We ran r²SCAN on CeThN2Te (I4mm) and found that its energy above hull is 5 meV/atom, its cohesive energy is 6.29 eV/atom, its density is 8.21 g/cm³ and its formation energy with spin-orbit coupling is -1.934 eV/atom. We ran r²SCAN on GaZnCuRu (Pmmm) and found that its absorption of a small sphere in water (400 to 700 nm) is 18 μm²/μm³ and its absorption of a small sphere in water (700 to 1350 nm) is 7.3 μm²/μm³. We ran r²SCAN on Zn4Zr (Imma) and found that its width of hyperbolic range is 0.00 eV and its mean interband ε2 from 800 to 2500 nm is 33. We ran r2SCAN+rVV10 on BiYb2BaNa3Sb2 (Amm2) and found that its resistivity times mean free path along worst axis is 696 ×10⁻¹⁶ Ω m². When SiB6 (R-3m) is calculated with r²SCAN, the log moment slope with log volume is -0.21 and the hydrostatic bulk modulus is 180 GPa. When ZrInTe (I4/mmm) is calculated with r²SCAN, the nearest neighbours (In–In) is 2.87 Å and the nearest neighbours (Zr–Te) is 3.04 Å. When Y3La5P8 (R-3m) is calculated with r2SCAN+rVV10, the formation energy is -1.82 eV/atom. We ran r²SCAN on Zn4ScY (P6/mmm) and found that its mean Bader charge (Y) is 1.69 e, its mean Bader charge (Sc) is 1.51 e and its mean Bader charge (Zn) is -0.80 e. We ran r²SCAN on AuCo2MnN (P4/mmm) and found that its computed band gap is 0.00 eV. When Nb4HfBa3O15 (P4bm) is calculated with HSE06, the computed least direct gap is 3.68 eV, the computed band gap with spin-orbit coupling is 3.65 eV and the computed least direct gap with spin-orbit coupling is 3.65 eV. We ran r²SCAN on Ga3Ti7Hf3Sb3 (P-62m) and found that its unscreened plasma energy of free electrons is 2.15 eV, its least unscreened plasma energy over polarisations is 1.86 eV, its lowest plasmon is 17.64 eV, its sunlight absorbed by an opaque piece is 46 %, its daylight through a 10 nm film is 25 % and its width of hyperbolic range is 0.00 eV. We ran r2SCAN+rVV10 on MnCu2GeTe4 (I-42m) and found that its elastic constant (C11) is 72.0 GPa, its elastic constant (C12) is 46.3 GPa, its elastic constant (C13) is 44.4 GPa, its elastic constant (C33) is 71.5 GPa, its elastic constant (C44) is 28.4 GPa and its elastic constant (C66) is 30.4 GPa. When Sn3GaCu4La2 (P-4m2) is calculated with r²SCAN, the reflectance (450 nm) is 47 %, the reflectance (550 nm) is 50 %, the reflectance (633 nm) is 51 % and the reflectance (650 nm) is 51 %. When Ga2CdSiO6 (C2/c) is calculated with r²SCAN, the nearest neighbours (Si–O) is 1.62 Å, the nearest neighbours (Ga–O) is 1.85 Å and the nearest neighbours (Cd–O) is 2.27 Å. When Fe11VLa (Imm2) is calculated with r²SCAN, the formation energy is 0.03 eV/atom. When UNaK2Br8 (P2/m) is calculated with r2SCAN+U, the electron mass (at 4° from [101]) is 4.3 m_e and the electron mass (at 4° from [10−1]) is 36 m_e.